First-principles data

| Crystal | Space group | System | Method | Remark | Result |
|---|---|---|---|---|---|
| β-Si3N4 | - | Ga-for-Si substitution | hybrid DFT (HSE06) | not checked against measurements | emission width at 300 K (electron capture at charge 0) 0.67 eV |
| CuAu-ordered Ga0.5Al0.5As | - | Ag-for-Al substitution, chemically ordered alloy | hybrid DFT (HSE06) | - | emission width at 300 K (electron capture at charge -1) 0.21 eV |
| tetragonal BaTiO3 | - | Cu-for-Ba substitution | hybrid DFT (HSE06) | the perfect host is probably unstable at 0 K; this method missed its lab check on levels | emission width at 300 K (electron capture at charge +1) 0.74 eV |
| ordered Hf0.5Zr0.5O2 | P-1, #2 | W-for-Hf substitution, chemically ordered alloy | DD-RSH-CAM | - | emission width at 300 K (hole capture at charge +1) 0.69 eV |
| wurtzite ZnO | - | Rh-for-Zn substitution | DD-RSH-CAM | a charge may not be stable | emission width at 300 K (electron capture at charge +1) 0.60 eV |
| Al7BN8 | Cm, #8 | Ta-for-B substitution, chemically ordered alloy | DD-RSH-CAM | - | emission width at 300 K (hole capture at charge +1) 0.68 eV |
| wurtzite CdS | - | Ag-for-Cd substitution | DD-RSH-CAM | a charge may not be stable; a lower state may be missing; this method missed its lab check on levels | emission width at 300 K (electron capture at charge 0) 0.30 eV |
| α-AlF3 | R-3c | Y on Al's site | hybrid DFT (HSE06) | - | emission width at 300 K (electron capture at charge +1) 1.06 eV |
| ferroelectric LiTaO3 | R3c, #161 | Mo interstitial | DD-RSH-CAM | a lower state may be missing; the guest may have taken a host atom's site; this method missed its lab check on levels | emission width at 300 K (electron capture at charge +5) 0.78 eV |
| cubic InP | F-43m, #216 | Fe interstitial | hybrid DFT (HSE06) | a lower state may be missing; this method missed its lab check on levels | emission width at 300 K (electron capture at charge +2) 0.24 eV |
| 2H-MoS2 | P63/mmc | Re on Mo's site | hybrid DFT (HSE06) | - | emission width at 300 K (hole capture at charge 0) 0.25 eV |
| cubic perovskite SrTiO3 | - | Mo-for-Ti substitution | hybrid DFT (HSE06) | a charge may not be stable | emission width at 300 K (hole capture at charge +1) 0.72 eV |
| sapphire (Al2O3) | - | N-for-O substitution | DD-RSH-CAM | this method missed its lab check on levels | emission width at 300 K (electron capture at charge 0) 0.89 eV |
| h-BN | P63/mmc | Li on B's site | DD-RSH-CAM | - | emission width at 300 K (electron capture at charge 0) 0.71 eV |
| alpha-quartz GeO2 | P3121, #152 | Cu interstitial | hybrid DFT (HSE06) | a lower state may be missing; a less sure level; this method missed its lab check on levels | emission width at 300 K (electron capture at charge +2) 0.76 eV |
| wurtzite BeO | - | Zr-for-Be substitution | hybrid DFT (HSE06) | - | emission width at 300 K (hole capture at charge +1) 0.82 eV |